Relaxed structures from a DFT study of As on Ga's site near the interface of Al2O3 on In0.5Ga0.5As(110)

They can include metastable forms and reference structures, such as a clean host or a free molecule. Learned potentials proposed many of the starting structures, and made any amorphous part.

A periodic cell (Al60As55Ga29H4In24O90, charge -2), relaxed in r2SCAN:
262
Lattice="11.849 0 0 0 12.4576 0 0.4713 -0.3127 30.4117" pbc="T T T"
As 1.662 4.152 0.08
As 1.643 8.269 0.143
As 7.314 8.254 0.139
As 1.649 0.027 0.279
As 7.81 4.157 0.435
Ga 3.101 6.223 0.447
Ga 9.033 1.901 0.67
Ga 8.875 6.475 0.661
Ga 8.891 10.028 0.667
Ga 2.795 2.134 0.822
Ga 2.749 10.334 0.787
As 7.67 12.29 0.751
H 8.485 12.27 2.032
In 0.196 4.148 2.286
In 0.27 8.253 2.399
In 6.107 4.19 2.507
As 4.417 6.182 2.547
As 10.43 6.23 2.534
In 6.045 8.231 2.46
As 10.428 10.267 2.525
In 0.165 12.377 2.462
As 10.472 2.045 2.617
As 4.442 2.15 2.609
As 4.393 10.285 2.597
In 5.83 -0.025 2.707
As 1.634 4.129 4.515
As 1.709 -0.043 4.595
As 7.644 4.135 4.632
Ga 3.079 6.141 4.618
Ga 9.025 6.211 4.634
As 1.73 8.227 4.583
As 7.626 8.266 4.569
Ga 9.016 10.333 4.566
As 7.611 -0.035 4.652
Ga 8.985 2.044 4.654
Ga 3.025 2.079 4.677
Ga 3.053 10.321 4.695
As 10.431 10.332 6.53
In 11.938 4.112 6.65
In 0.127 -0.024 6.704
As 4.409 2.024 6.719
As 10.345 2.03 6.727
In 6.016 4.103 6.73
As 4.388 6.163 6.685
As 10.351 6.191 6.722
In 0.134 8.239 6.67
In 6.037 8.217 6.679
As 4.464 10.331 6.715
In 6.074 -0.041 6.793
As 8.419 10.338 8.055
Ga 3.055 10.343 8.749
As 1.681 -0.038 8.816
Ga 3.044 2.046 8.807
Ga 9.012 2.102 8.849
As 1.665 4.115 8.765
As 7.634 4.114 8.808
Ga 9.025 6.119 8.846
Ga 3.024 6.197 8.755
As 7.558 8.038 8.771
As 1.664 8.28 8.798
As 7.55 0.196 8.898
As 10.154 10.383 10.616
As 4.406 6.181 10.813
As 4.474 10.349 10.784
As 10.388 2.047 10.902
As 4.379 2.069 10.919
In 6.021 4.116 10.882
In 11.98 4.115 10.903
As 10.411 6.211 10.908
In 6.029 8.234 10.868
In 11.865 8.433 10.885
In 11.883 12.311 10.896
In 5.995 0.028 10.966
Ga 9.001 10.383 12.772
As 1.744 -0.065 12.919
Ga 8.957 2.057 12.931
Ga 3.065 6.202 12.862
Ga 8.983 6.2 12.936
As 1.733 8.296 12.89
Ga 3.149 10.347 12.854
As 7.597 -0.002 13.036
Ga 3.08 2.026 13.027
As 1.744 4.121 12.981
As 7.587 4.14 13.006
As 7.625 8.271 12.955
In 11.844 -0.108 14.854
As 10.448 2.067 14.935
In 11.954 8.373 14.946
As 10.239 10.311 14.87
As 4.576 10.422 14.877
In 12.017 4.131 15.048
As 4.352 6.197 14.971
As 10.428 6.214 14.991
In 5.999 8.239 15.021
In 5.964 4.112 15.103
As 4.444 2.008 15.173
In 6.251 0.016 15.324
Ga 2.605 6.476 16.693
Ga 3.035 10.346 16.747
As 1.582 -0.078 16.944
Ga 8.927 10.29 16.942
Ga 2.799 2.028 17.025
As 7.896 3.895 16.965
Ga 9.019 6.071 16.987
Ga 9.512 1.864 17.204
As 7.556 8.083 17.172
As 1.395 8.513 17.169
As 1.488 4.265 17.341
As 7.823 0.027 17.476
H 3.999 10.49 18.005
H 7.197 3.983 18.309
O 3.592 6.621 18.332
O 10.343 9.952 18.304
O 10.766 2.762 18.438
O 3.414 1.421 18.921
O 9.979 5.516 18.866
Al 11.313 4.371 19.041
O 10.455 0.422 19.12
O 4.988 4.04 19.144
Al 11.003 11.303 19.215
Al 2.112 0.122 19.296
Al 3.787 5.255 19.396
Al 3.871 7.82 19.585
Al 7.048 8.415 19.613
O 5.166 9.002 19.584
Al 9.749 9.071 19.736
O 8.056 9.844 19.693
O 0.807 11.147 19.752
O 8.772 7.632 19.897
Al 11.159 1.779 19.956
Al 4.034 2.656 20.005
O 6.279 11.536 20.074
O 1.11 1.34 20.281
O 2.792 4.051 20.25
Al 9.015 5.996 20.26
Al 4.862 10.59 20.326
O 3.211 11.267 20.278
O 5.946 2.276 20.432
Al 6.253 3.993 20.396
O 2.321 8.348 20.377
O 0.756 5.698 20.454
O 4.526 6.466 20.529
O 7.357 5.364 20.552
Al 1.906 10.088 20.557
O 10.961 3.577 20.721
O 11.299 8.506 20.688
Al 6.327 0.647 20.758
O 10.075 10.697 20.784
Al 8.123 11.173 20.765
Al 0.814 7.378 20.922
O 8.054 0.496 21.128
O 6.698 7.922 21.395
Al 1.678 4.591 21.508
Al 5.943 6.295 21.611
O 10.685 1.189 21.721
O 3.555 2.119 21.695
Al 1.862 1.761 21.806
O 5.456 4.472 21.928
O 9.849 5.898 21.881
Al 11.19 9.92 21.983
O 5.255 0.387 22.083
O 4.982 10.159 22.108
Al 9.022 1.383 22.241
Al 10.244 4.164 22.24
O 1.199 9.938 22.171
O 7.767 10.455 22.397
O 1.148 3.177 22.541
Al 6.461 9.23 22.548
O 8.761 3.12 22.61
O 2.637 5.411 22.74
O 0.586 7.07 22.74
O 1.428 0.473 22.975
Al 4.834 1.948 23.004
Al 10.643 7.126 23.007
Al 11.48 0.397 23.077
O 5.207 6.57 23.184
O 10.425 8.853 23.191
Al 4.767 11.58 23.24
O 11.045 11.216 23.305
Al 4.336 5.002 23.351
O 8.95 0.412 23.723
O 11.143 4.348 23.741
Al 1.977 9.639 23.731
O 2.906 8.158 23.841
O 6.466 1.942 23.891
Al 1.974 6.596 23.93
Al 7.966 11.359 23.946
Al 7.611 3.278 24.109
O 4.289 3.392 24.063
O 3.218 10.872 24.148
O 4.106 0.707 24.17
O 6.142 8.717 24.186
O 6.269 11.662 24.191
Al 0.485 2.966 24.33
O 11.199 1.526 24.398
Al 4.539 7.626 24.418
Al 2.359 0.536 24.503
O 6.942 4.735 24.649
O 10.138 6.68 24.626
Al 10.723 10.012 24.602
O 3.611 6.004 24.926
O 0.704 9.653 24.919
O 2.08 2.211 24.971
O 8.866 10.245 24.956
Al 9.515 1.253 25.242
Al 6.012 0.64 25.279
Al 11.248 5.305 25.279
O 8.835 2.898 25.351
O 0.916 6.374 25.402
Al 3.702 2.77 25.598
O 12.114 3.818 25.888
Al 6.562 8.496 25.905
O 7.729 0.45 25.965
Al 3.339 11.015 25.993
O 2.057 -0.226 26.055
O 7.53 6.995 26.065
O 4.832 8.159 26.14
Al 9.281 7.006 26.152
O 5.042 1.795 26.34
Al 6.863 5.294 26.281
O 4.953 11.453 26.306
O 10.78 10.313 26.367
Al 3.788 5.589 26.658
O 2.999 3.968 26.759
O 10.197 5.618 26.765
O 2.534 9.692 26.831
Al 0.663 9.937 26.772
Al 8.992 10.086 26.783
O 10.091 1.399 26.893
O 7.147 9.806 26.927
O 5.385 5.411 27.072
Al 1.19 6.808 27.148
Al 8.998 3.041 27.157
Al 1.334 3.655 27.314
O 9.459 8.354 27.263
O 2.909 6.946 27.435
O 7.749 4.305 27.478
Al 3.745 8.55 27.539
O 12.154 8.267 27.567
Al 7.938 0.336 27.733
Al 5.774 10.728 27.698
O 0.951 1.944 27.832
Al 1.771 0.29 27.87
O 0.738 5.275 27.958
O 0.507 11.427 27.962
O 9.083 11.456 27.966
Al 4.986 1.211 28.088
O 3.425 0.537 28.21
O 6.298 -0.127 28.299
Al 11.094 1.833 28.259
O 8.04 1.989 28.268
O 10.418 3.488 28.319
Al 10.854 5.196 28.365
O 4.753 9.578 28.484
Al 10.67 8.239 28.606
Al 10.73 11.465 28.783
Al 6.962 3.327 28.862
O 5.435 2.581 29.021
O 10.51 6.605 29.339
O 10.574 9.796 29.45
O 10.704 0.678 29.503
H 4.636 5.912 29.701

A periodic cell (Al60As55Ga29H4In24O90, charge -1, net moment 1 μB), relaxed in r2SCAN:
262
Lattice="11.849 0 0 0 12.4576 0 0.4713 -0.3127 30.4117" pbc="T T T"
As 1.672 4.143 0.099
As 1.65 8.258 0.143
As 7.356 8.269 0.154
As 1.656 0.008 0.277
As 7.818 4.158 0.431
Ga 3.111 6.215 0.456
Ga 9.061 1.909 0.662
Ga 8.894 6.471 0.665
Ga 8.933 10.032 0.716
Ga 2.788 2.122 0.837
Ga 2.761 10.321 0.778
As 7.717 12.289 0.773
H 8.529 12.287 2.053
In 0.22 4.145 2.309
In 0.293 8.246 2.404
In 6.112 4.188 2.495
As 10.449 6.223 2.54
In 6.072 8.23 2.456
In 0.183 12.371 2.467
As 10.494 2.043 2.619
As 4.464 2.133 2.603
As 4.434 6.191 2.556
As 4.418 10.278 2.579
As 10.458 10.258 2.599
In 5.86 12.418 2.697
As 1.695 4.131 4.523
As 7.67 8.276 4.547
As 7.671 4.126 4.601
Ga 3.108 6.171 4.629
Ga 9.042 6.206 4.63
As 1.737 8.238 4.597
As 1.734 12.408 4.599
As 7.642 12.397 4.639
Ga 9.002 2.034 4.651
Ga 3.056 2.066 4.671
Ga 3.077 10.319 4.666
Ga 9.113 10.325 4.695
In 0.125 4.114 6.624
In 6.061 8.234 6.628
In 11.884 8.392 6.605
In 11.901 12.295 6.627
In 6.052 -0.031 6.721
As 4.439 2.044 6.724
As 10.409 2.019 6.683
In 6.058 4.113 6.687
As 4.44 6.171 6.695
As 10.41 6.201 6.683
As 4.473 10.328 6.706
As 10.203 10.35 6.863
As 1.698 -0.043 8.706
As 1.684 4.114 8.747
Ga 9.037 6.117 8.748
Ga 3.046 6.194 8.744
As 7.609 8.082 8.729
As 1.682 8.272 8.684
As 7.569 0.183 8.827
Ga 3.05 2.042 8.794
Ga 9.052 2.103 8.754
As 7.642 4.103 8.781
Ga 3.066 10.336 8.755
As 8.332 10.362 9.672
In 12.002 0.005 10.817
As 4.404 6.169 10.812
In 6.041 8.211 10.817
In 11.987 8.245 10.798
As 4.482 10.333 10.769
In 5.998 0.023 10.911
As 10.359 2.049 10.87
As 4.375 2.064 10.912
In 6.021 4.107 10.859
In 11.974 4.107 10.87
As 10.367 6.179 10.864
As 10.434 10.36 10.996
Ga 3.153 10.332 12.829
As 1.748 -0.072 12.918
Ga 8.963 2.042 12.941
Ga 3.076 6.178 12.868
Ga 8.985 6.187 12.941
As 7.603 8.237 12.943
As 1.736 8.274 12.889
Ga 8.91 10.365 12.917
As 7.573 0.004 13.014
Ga 3.077 2.03 13.022
As 1.726 4.109 12.964
As 7.591 4.124 12.98
In 11.843 -0.107 14.86
As 10.44 2.058 14.947
In 11.94 8.348 14.937
As 10.246 10.306 14.931
As 4.568 10.405 14.859
In 12.017 4.116 15.049
As 4.36 6.174 14.975
As 10.421 6.194 14.991
In 5.992 8.223 15.027
In 5.985 4.099 15.09
As 4.439 2.01 15.157
In 6.23 0.01 15.312
Ga 2.607 6.463 16.693
Ga 3.029 10.329 16.733
As 1.597 -0.084 16.929
Ga 2.796 2.03 17.02
As 7.896 3.877 16.963
Ga 9.007 6.058 16.995
Ga 8.906 10.288 16.972
As 1.388 8.5 17.148
Ga 9.526 1.834 17.239
As 7.552 8.08 17.176
As 1.487 4.26 17.333
As 7.795 0.019 17.468
H 3.994 10.46 17.984
H 7.152 3.99 18.278
O 3.585 6.625 18.334
O 10.329 9.962 18.312
O 10.773 2.779 18.439
O 3.404 1.432 18.908
O 9.97 5.524 18.855
O 10.45 0.441 19.09
O 4.983 4.046 19.145
Al 11.315 4.391 19.058
Al 10.987 11.315 19.224
Al 2.103 0.127 19.29
Al 3.787 5.264 19.403
Al 3.863 7.828 19.585
Al 7.038 8.421 19.621
O 5.16 9.009 19.586
Al 9.74 9.076 19.744
O 8.048 9.849 19.699
O 0.797 11.157 19.744
O 8.762 7.636 19.89
Al 11.154 1.79 19.958
Al 4.025 2.662 20.001
O 6.271 11.54 20.078
O 2.782 4.06 20.244
O 1.103 1.345 20.275
Al 9.005 6.001 20.257
Al 4.856 10.595 20.337
O 3.203 11.267 20.264
O 5.938 2.279 20.427
Al 6.244 3.995 20.402
O 0.732 5.695 20.44
O 2.305 8.352 20.366
O 7.35 5.365 20.546
O 4.521 6.477 20.531
Al 1.893 10.093 20.552
O 10.944 3.584 20.724
O 11.288 8.515 20.685
Al 6.318 0.652 20.764
O 10.068 10.712 20.788
Al 8.108 11.176 20.777
Al 0.798 7.379 20.917
O 8.046 0.502 21.125
O 6.692 7.927 21.398
Al 1.667 4.596 21.505
Al 5.937 6.3 21.615
O 10.676 1.183 21.711
O 3.547 2.124 21.688
Al 1.854 1.765 21.804
O 5.447 4.479 21.928
O 9.837 5.906 21.878
Al 11.182 9.927 21.989
O 5.243 0.39 22.085
O 4.974 10.163 22.113
Al 9.015 1.386 22.242
Al 10.228 4.172 22.244
O 1.191 9.946 22.168
O 7.759 10.459 22.405
O 1.138 3.181 22.534
O 8.751 3.122 22.611
Al 6.453 9.233 22.555
O 2.626 5.418 22.735
O 0.575 7.07 22.732
O 1.42 0.478 22.972
Al 4.824 1.952 23.005
Al 10.632 7.13 23.01
Al 11.472 0.401 23.074
O 5.198 6.575 23.186
O 10.418 8.858 23.192
Al 4.758 11.585 23.247
O 11.038 11.22 23.311
Al 4.325 5.008 23.352
O 8.943 0.414 23.723
O 11.135 4.36 23.737
Al 1.968 9.645 23.73
O 2.896 8.163 23.839
O 6.457 1.945 23.893
Al 1.965 6.601 23.929
Al 7.958 11.362 23.957
Al 7.602 3.282 24.112
O 4.279 3.396 24.06
O 3.208 10.878 24.148
O 4.096 0.714 24.172
O 6.133 8.72 24.192
O 6.259 11.666 24.196
Al 0.475 2.973 24.323
O 11.189 1.534 24.39
Al 4.529 7.632 24.42
Al 2.35 0.542 24.502
O 6.936 4.74 24.65
O 10.127 6.688 24.631
Al 10.715 10.015 24.608
O 3.6 6.009 24.924
O 0.696 9.656 24.921
O 2.069 2.218 24.969
O 8.859 10.247 24.963
Al 9.508 1.256 25.241
Al 6.007 0.645 25.282
Al 11.238 5.314 25.279
O 8.826 2.9 25.352
O 0.907 6.381 25.401
Al 3.697 2.772 25.596
O 12.101 3.823 25.882
Al 6.554 8.5 25.911
O 7.725 0.449 25.968
Al 3.33 11.017 25.993
O 2.052 -0.219 26.056
O 7.525 7.001 26.072
O 4.822 8.164 26.143
Al 9.276 7.015 26.162
O 5.037 1.799 26.344
Al 6.857 5.298 26.282
O 4.943 11.456 26.312
O 10.773 10.312 26.374
Al 3.782 5.593 26.656
O 2.995 3.971 26.755
O 10.194 5.627 26.77
O 2.526 9.696 26.834
Al 0.656 9.938 26.776
Al 8.985 10.087 26.793
O 10.088 1.4 26.891
O 7.138 9.809 26.934
O 5.378 5.415 27.073
Al 1.184 6.81 27.149
Al 8.992 3.042 27.158
Al 1.328 3.657 27.297
O 9.454 8.358 27.283
O 2.902 6.948 27.438
O 7.742 4.305 27.48
Al 3.737 8.553 27.541
O 12.148 8.267 27.578
Al 7.932 0.334 27.736
Al 5.764 10.729 27.703
O 0.949 1.953 27.829
Al 1.767 0.298 27.86
O 0.739 5.27 27.958
O 0.501 11.436 27.965
O 9.08 11.456 27.98
Al 4.98 1.214 28.091
O 3.416 0.547 28.22
O 6.292 -0.126 28.305
Al 11.092 1.838 28.253
O 8.038 1.988 28.271
O 10.412 3.49 28.319
Al 10.855 5.196 28.364
O 4.741 9.582 28.494
Al 10.668 8.243 28.623
Al 10.728 11.468 28.793
Al 6.959 3.327 28.861
O 5.434 2.579 29.032
O 10.517 6.6 29.351
O 10.707 0.689 29.507
O 10.588 9.801 29.479
H 4.654 5.902 29.719

A periodic cell (Al60As55Ga29H4In24O90), relaxed in r2SCAN:
262
Lattice="11.849 0 0 0 12.4576 0 0.4713 -0.3127 30.4117" pbc="T T T"
As 1.652 4.134 0.123
As 1.618 8.242 0.173
As 7.36 8.267 0.18
As 1.633 12.447 0.293
As 7.817 4.154 0.427
Ga 3.089 6.203 0.473
Ga 9.068 1.91 0.649
Ga 8.898 6.462 0.662
Ga 8.935 10.032 0.732
Ga 2.767 2.108 0.844
Ga 2.732 10.305 0.798
As 7.727 12.286 0.795
H 8.532 12.303 2.078
In 0.234 4.132 2.345
In 0.272 8.223 2.43
In 6.121 4.184 2.493
In 6.057 8.21 2.467
In 0.171 12.361 2.482
As 10.492 2.036 2.624
As 4.467 2.134 2.599
As 4.422 6.173 2.57
As 10.443 6.2 2.551
As 4.405 10.256 2.589
As 10.444 10.245 2.653
In 5.833 12.403 2.679
As 1.788 -0.047 4.572
As 7.605 -0.04 4.646
Ga 9.013 2.043 4.646
As 1.7 4.122 4.57
As 7.666 4.12 4.614
Ga 9.048 6.202 4.631
As 1.726 8.23 4.619
As 7.599 8.222 4.604
Ga 8.928 10.301 4.63
Ga 3.096 2.072 4.68
Ga 3.12 6.165 4.656
Ga 3.092 10.295 4.688
In 0.183 -0.026 6.623
As 10.402 10.333 6.637
As 10.369 2.018 6.712
In 0.11 4.104 6.661
In 6.059 4.095 6.705
As 4.454 6.156 6.718
As 10.34 6.158 6.736
In 0.118 8.19 6.701
As 4.487 10.253 6.718
In 6.032 12.356 6.728
As 4.464 2.011 6.754
In 6.133 8.174 6.819
As 1.712 -0.059 8.777
As 7.61 0.071 8.844
Ga 3.069 2.02 8.816
Ga 8.998 2.138 8.807
As 1.689 4.084 8.769
As 7.626 4.156 8.805
Ga 3.075 6.144 8.765
Ga 8.909 6.264 8.802
As 1.734 8.248 8.752
As 7.822 8.429 8.77
Ga 3.098 10.34 8.757
As 9.835 11.488 8.777
In 6.126 8.171 10.711
As 4.448 6.159 10.811
In 11.975 8.202 10.815
As 4.495 10.253 10.782
In 0.177 -0.031 10.93
As 4.447 2.009 10.893
As 10.367 2.029 10.894
In 6.041 4.089 10.895
In 11.974 4.095 10.887
As 10.349 6.155 10.863
As 10.372 10.328 10.898
In 6.006 -0.09 10.964
Ga 3.175 10.299 12.848
As 1.767 4.088 12.945
Ga 3.103 6.175 12.86
As 7.574 8.203 12.924
As 1.737 8.259 12.892
Ga 8.834 10.335 12.871
As 1.809 -0.085 12.967
As 7.583 0.002 13.033
Ga 3.138 2.015 13.019
Ga 8.988 2.048 12.966
As 7.606 4.118 13.01
Ga 9.006 6.182 12.955
As 10.261 10.282 14.834
In 11.853 -0.12 14.866
In 11.94 8.315 14.938
As 4.574 10.381 14.873
As 10.456 2.042 14.975
In 12.049 4.093 15.039
As 4.368 6.162 14.974
As 10.434 6.161 14.997
In 6 8.204 15.034
In 6.009 4.094 15.128
As 4.458 2.007 15.166
In 6.219 -0.009 15.324
Ga 2.611 6.461 16.688
Ga 3.02 10.319 16.736
As 1.605 -0.086 16.927
Ga 8.919 10.264 16.914
Ga 2.797 2.035 17.02
As 7.922 3.838 16.988
Ga 9.023 6.026 17.011
As 1.378 8.493 17.144
As 7.573 8.061 17.163
Ga 9.591 1.776 17.301
As 1.5 4.264 17.326
As 7.815 -0.022 17.442
H 3.986 10.443 17.984
H 7.168 3.98 18.295
O 3.584 6.634 18.327
O 10.328 9.981 18.277
O 10.812 2.812 18.454
O 3.399 1.44 18.901
O 9.976 5.538 18.859
O 10.465 0.477 19.034
O 4.977 4.054 19.138
Al 11.34 4.428 19.091
Al 10.979 11.335 19.197
Al 2.101 0.133 19.29
Al 3.784 5.272 19.398
Al 3.859 7.836 19.581
Al 7.036 8.43 19.61
O 5.159 9.015 19.575
Al 9.736 9.092 19.715
O 8.043 9.861 19.676
O 0.785 11.171 19.732
O 8.759 7.65 19.876
Al 11.165 1.812 19.963
Al 4.021 2.671 19.995
O 6.261 11.552 20.067
O 2.773 4.071 20.238
O 1.104 1.352 20.276
Al 8.998 6.016 20.255
Al 4.849 10.601 20.327
O 3.194 11.271 20.252
O 5.932 2.285 20.414
Al 6.24 4.002 20.393
O 0.709 5.691 20.416
O 2.293 8.356 20.351
O 7.344 5.375 20.537
O 4.514 6.485 20.526
Al 1.879 10.098 20.538
O 10.942 3.596 20.741
O 11.283 8.532 20.66
Al 6.309 0.661 20.762
O 10.064 10.733 20.756
Al 8.094 11.185 20.759
Al 0.783 7.384 20.898
O 8.041 0.512 21.109
O 6.69 7.933 21.387
Al 1.656 4.602 21.5
Al 5.933 6.307 21.608
O 10.665 1.179 21.691
O 3.546 2.134 21.682
Al 1.855 1.773 21.804
O 5.443 4.485 21.92
O 9.822 5.919 21.876
Al 11.17 9.941 21.969
O 5.238 0.398 22.083
O 4.968 10.17 22.102
Al 9.006 1.392 22.233
Al 10.208 4.186 22.248
O 1.18 9.955 22.154
O 7.752 10.469 22.39
O 1.135 3.188 22.533
Al 6.448 9.24 22.544
O 8.74 3.128 22.609
O 2.618 5.428 22.723
O 0.563 7.071 22.712
O 1.413 0.485 22.968
Al 4.818 1.96 23.004
Al 10.622 7.14 23.005
Al 11.465 0.409 23.063
O 5.192 6.582 23.177
O 10.41 8.869 23.173
Al 4.751 11.59 23.239
Al 4.319 5.016 23.343
O 11.025 11.229 23.296
O 8.93 0.422 23.716
O 11.126 4.375 23.732
Al 1.957 9.653 23.716
O 2.885 8.171 23.826
O 6.446 1.951 23.896
Al 1.956 6.61 23.919
Al 7.949 11.367 23.946
Al 7.591 3.288 24.112
O 4.27 3.405 24.055
O 3.202 10.88 24.139
O 4.086 0.721 24.167
O 6.129 8.727 24.18
O 6.25 11.669 24.193
Al 0.463 2.983 24.314
O 11.177 1.545 24.375
Al 4.521 7.641 24.406
Al 2.342 0.554 24.497
O 10.121 6.707 24.63
Al 10.706 10.023 24.595
O 6.926 4.747 24.651
O 3.591 6.019 24.916
O 0.687 9.666 24.91
O 2.058 2.227 24.97
O 8.851 10.252 24.956
Al 9.499 1.262 25.234
Al 5.996 0.648 25.282
Al 11.228 5.327 25.273
O 8.817 2.905 25.35
O 0.9 6.391 25.395
Al 3.69 2.782 25.591
O 12.086 3.832 25.873
Al 6.548 8.509 25.899
O 2.05 -0.212 26.049
O 7.715 0.454 25.967
Al 3.323 11.018 25.977
O 7.519 7.011 26.071
O 4.814 8.175 26.128
Al 9.27 7.03 26.163
O 5.019 1.8 26.346
Al 6.849 5.308 26.282
O 4.929 11.466 26.314
O 10.765 10.318 26.367
Al 3.776 5.604 26.648
O 2.988 3.982 26.75
O 10.19 5.642 26.769
O 2.515 9.702 26.826
Al 0.647 9.944 26.767
Al 8.977 10.096 26.787
O 10.083 1.404 26.884
O 7.129 9.817 26.928
O 5.37 5.431 27.075
Al 1.177 6.817 27.143
Al 8.982 3.046 27.154
Al 1.318 3.665 27.274
O 9.446 8.369 27.292
O 2.895 6.958 27.437
O 7.731 4.308 27.479
Al 3.732 8.56 27.523
O 12.142 8.275 27.582
Al 7.92 0.336 27.734
Al 5.753 10.732 27.701
Al 1.758 0.31 27.834
O 0.942 1.965 27.824
O 0.736 5.273 27.955
O 0.492 11.449 27.962
O 9.073 11.46 27.984
Al 4.964 1.215 28.093
O 3.396 0.556 28.246
Al 11.084 1.847 28.245
O 6.28 -0.124 28.307
O 8.034 1.989 28.272
O 10.402 3.498 28.315
Al 10.851 5.202 28.358
O 4.73 9.581 28.49
Al 10.663 8.25 28.628
Al 10.721 11.475 28.794
Al 6.949 3.325 28.855
O 5.426 2.578 29.036
O 10.51 6.602 29.356
O 10.697 0.702 29.508
O 10.584 9.808 29.499
H 4.634 5.905 29.74
